DFT results

Crystal, Space group, Case, Theory, Result
Ni₂AgCuAl₂, Amm2, +3.6% biaxial strain in the (001) plane, PET-MAD-S 1.6 (machine-learned potential), cell volume per atom 16 A^3/atom
Cd5S4Se, R3m, +0.8% biaxial strain in the (10-10) plane, Stillinger-Weber (force field), strain energy 1.279 meV/atom; average in-plane stress (tensile positive) 0.995 GPa